Mg2Bi2CaSi3O12 (space group No. 142) / HSE06 hybrid DFT / volume per atom: 11 Å³/atom
scandium aluminum silicide (Sc2Al5Si) (space group No. 123) / DFT (PBEsol) / volume per atom: 16 Å³/atom
Co5TiHf4LiSb4Te2 (space group No. 156) / HSE06 hybrid DFT / theoretical min. direct gap: 0.65 eV
Nb5Si3 (space group I4/mcm) / r2SCAN meta-GGA / theoretical VBM–CBM gap: 0.0 eV [experiment: band gap = 0 eV (metallic, no gap)]
lanthanum metaborate (space group No. 146) / r2SCAN meta-GGA / theoretical min. direct gap: 5.38 eV
tetragonal zircon BiVO4 (space group I41/amd) / r2SCAN meta-GGA / formation enthalpy: -2.1 eV/atom
TaVIr6 (space group Fm-3m) / r2SCAN meta-GGA / density ρ: 20.05 g/cm3 / energy above the convex hull of competing phases: 29 meV per atom / atomisation energy per atom: 7.52 eV/atom / DOS at the Fermi level: 0.38 per eV per atom
La3RuON4 (space group I4/mcm) / r2SCAN+rVV10 / magnetic moment per atom: 0.1 μB/atom